First-principles data

Compound  Case  Method  Remark  Ta 4f7/2 chemical shift referenced to the substrate's own Ta 4f7/2 line [eV]
bare cubic TaN(100), distorted  surface Ta atom (bonded to 5 N, and to C of the adsorbate; 0.5 Å below the adsorbate-free surface's top heavy atom) beside reacted acetylacetone (enol) (split into C5H7O (on Ta) and OH (on Ta)), coverage 0.65 per nm²  RPBE ΔSCF on r2SCAN+rVV10 geometries  its lab check passed, but had no case like this; the thin slab distorts; the surface is metastable, as it has a lower form; the slab is probably too thin, so it may be 0.4 eV off; other products may be lower  -0.54